Calculated properties

compound & symmetry & theory & remark & result \\
\hline
CaAu4In2Al & R-3m & r2SCAN meta-GGA & - & mean Bader basin volume (Ca) 14.3 Å³; mean Bader basin volume (Au) 26.2 Å³; mean Bader basin volume (In) 19.8 Å³; mean Bader basin volume (Al) 7.6 Å³ \\
tetragonal AuPd$_6$V & P4/mmm, no. 123 & r2SCAN meta-GGA & - & plasma frequency 3.81 eV; rms Fermi velocity 2.88 ×10⁵ m/s; resistivity times mean free path 11.3 ×10⁻¹⁶ Ω m²; lowest plasma frequency 2.59 eV; highest plasma frequency 4.30 eV; resistivity times mean free path along best axis 9.34 ×10⁻¹⁶ Ω m² \\
In3GaBi4 & P-43m & r2SCAN+rVV10 & - & absorption of a small sphere in water (400 to 700 nm) 11 μm²/μm³; absorption of a small sphere in water (700 to 1350 nm) 3.9 μm²/μm³ \\
rhombohedral Ca$_6$O$_{17}$P$_4$Ra & R$\bar{3}$m, no. 166 & r2SCAN meta-GGA & - & electron density of states mass 0.58 m_e; effective density of conduction states at 300 K 1.1e+19 per cm³; distance to the next conduction band 1.01 eV; hole mass 15 m_e; hole density of states mass 25 m_e; effective density of valence states at 300 K 3.1e+21 per cm³ \\
monoclinic Au$_6$Ca & C2/c, no. 15 & r2SCAN meta-GGA & - & mean Bader basin volume (Ca) 13.2 Å³; mean Bader basin volume (Au) 20.5 Å³ \\
tetragonal CuGe$_3$Sr & I4mm, no. 107 & r2SCAN meta-GGA & metallic, and in good metals electrons carry most of the heat & electronic thermal conductivity by Wiedemann Franz at 300 K 45 W/(m K); bulk over shear modulus 1.99; longitudinal sound speed 4.41 km/s; transverse sound speed 2.42 km/s; mean sound speed 2.70 km/s; Debye temperature 296 K; minimum lattice thermal conductivity 0.70 W/(m K) \\
Ti2Pd8As & Immm & r2SCAN meta-GGA & - & plasma frequency 2.82 eV; rms Fermi velocity 3.73 ×10⁵ m/s; resistivity times mean free path 25.5 ×10⁻¹⁶ Ω m²; lowest plasma frequency 1.74 eV; highest plasma frequency 3.53 eV; resistivity times mean free path along best axis 15.9 ×10⁻¹⁶ Ω m² \\
Ca2PdSb2 & C2/m & r2SCAN+rVV10 & - & interband ε2 (0.5 eV) 34; interband ε2 (0.75 eV) 15; interband ε2 (1 eV) 12; interband ε2 (1.25 eV) 10; interband ε2 (1.5 eV) 11; interband ε2 (2 eV) 12 \\
monoclinic AgBr$_5$FeLi & C2/c, no. 15 & r2SCAN+U+rVV10 & - & net moment 0.00 μB/atom \\
trigonal CeNiO$_8$V$_2$ & P$\bar{3}$m1, no. 164 & r2SCAN+U & - & electron density of states mass 41 m_e; effective density of conduction states at 300 K 6.7e+21 per cm³; distance to the next conduction band of its spin 0.06 eV; distance to the conduction bottom of the other spin 0.01 eV; hole mass 3.3 m_e; hole density of states mass 3.6 m_e \\
tetragonal LaMgScSn$_2$ & I$\bar{4}$m2, no. 119 & r2SCAN meta-GGA & - & elastic constant (C11) 102 GPa; elastic constant (C12) 36.4 GPa; elastic constant (C13) 39.9 GPa; elastic constant (C33) 106 GPa; elastic constant (C44) 31.1 GPa; elastic constant (C66) 44.0 GPa \\
monoclinic Ag$_2$As$_2$HfO$_6$ & C2/m, no. 12 & r2SCAN meta-GGA & - & r2SCAN gap without the coupling 2.28 eV \\
trigonal F$_6$InNaW & P$\bar{3}$1c, no. 163 & r2SCAN+U & - & energy of formation -2.58 eV/atom \\
orthorhombic Cr$_2$S$_4$Sc & Imma, no. 74 & r2SCAN meta-GGA & - & energy of formation -1.36 eV/atom \\
rhombohedral BrSrTeTl & R3m, no. 160 & r2SCAN+rVV10 shifted to the HSE06 gap & - & refractive index at 589 nm (across c) 2.53; refractive index at 589 nm (along c) 2.49 \\
tetragonal CuPdSc$_2$ & P4/mmm, no. 123 & r2SCAN meta-GGA & - & shear modulus 40.6 GPa; Young's modulus 108 GPa; Poisson ratio 0.33; density 6.20 g/cm³; hydrostatic bulk modulus 108 GPa; universal anisotropy index 0.13 \\
CdAs & Pbca & r2SCAN meta-GGA & - & electron density of states mass 0.94 m_e; effective density of conduction states at 300 K 2.3e+19 per cm³; distance to the next conduction band 0.47 eV; hole mass 0.36 m_e; hole density of states mass 0.81 m_e; effective density of valence states at 300 K 1.8e+19 per cm³ \\
Ga3AlCl6 & Cmc21 & r2SCAN+rVV10 & - & volume 28.0 Å³/atom \\
RbFeMo2O8 & P-3m1 & r2SCAN+U & - & mean electron mass 3.30 m_e \\
monoclinic S$_2$Sb & C2/m, no. 12 & r2SCAN+rVV10 shifted to the HSE06 gap & - & theoretical onset above band gap 0.38 eV; onset of direct absorption at 10 per μm 2.40 eV; direct absorption at 589 nm 1.3 per μm; efficiency of an ideal solar cell 0.5 μm thick by direct absorption 16.1 % \\
tetragonal Fr$_4$S$_5$U & I4, no. 79 & r2SCAN+rVV10 & - & energy of formation -1.40 eV/atom \\
orthorhombic Pd$_2$RhSc$_5$ & Pbam, no. 55 & r2SCAN meta-GGA & - & width of hyperbolic range 0.00 eV; mean interband ε2 from 800 to 2500 nm 37 \\
CuPdSe4 & C2/m & r2SCAN meta-GGA & - & permittivity at 633 nm (ε1) -15; permittivity at 633 nm (ε2) 20 \\
rhombohedral AcB$_4$Fe$_3$O$_{12}$ & R32, no. 155 & HSE06 hybrid DFT & - & theoretical least direct gap 3.66 eV; theoretical band gap with spin-orbit coupling 3.63 eV \\
tetragonal Ge$_2$Ru$_2$Sm & I4/mmm, no. 139 & r2SCAN meta-GGA & - & mean interband ε2 from 800 to 2500 nm 20 \\
tetragonal B$_2$NiRu$_5$Sc$_2$ & P4/mbm, no. 127 & r2SCAN meta-GGA & - & wavelength (dip in reflectance) 410 nm; reflectance (dip in reflectance) 49 % \\
orthorhombic CrF$_8$Sn$_2$Sr & Pmmm, no. 47 & r2SCAN+U & - & hole mass (along a) 33 m_e \\
monoclinic GaPRh$_2$ & P2$_1$/c, no. 14 & r2SCAN meta-GGA & - & electrons per atom (filled shells, P 3p) 3.3; band centre from the Fermi level (filled shells, P 3p) -5.08 eV \\
triclinic CrF$_6$Nb & P$\bar{1}$, no. 2 & r2SCAN+U & - & mean Bader basin volume (Cr) 10.6 Å³; mean Bader basin volume (Nb) 10.4 Å³; mean Bader basin volume (F) 15.6 Å³ \\
tetragonal NiPd$_9$Pt$_2$ & P4/mmm, no. 123 & r2SCAN meta-GGA & - & magnetisation 0.32 T; spin polarisation at Fermi level -58 % \\
trigonal As$_4$SiTe$_7$ & P$\bar{3}$m1, no. 164 & r2SCAN+rVV10 & - & electrons per atom (filled shells, Te 5s) 1.9; band centre from the valence band top (filled shells, Te 5s) -11.51 eV; electrons per atom (filled shells, Te 5p) 4.1; band centre from the valence band top (filled shells, Te 5p) -3.18 eV \\
tetragonal Pd$_9$SbY$_2$ & P4/mmm, no. 123 & r2SCAN meta-GGA & - & electrons per atom (filled shells, Sb 5p) 3.0; band centre from the Fermi level (filled shells, Sb 5p) -4.97 eV \\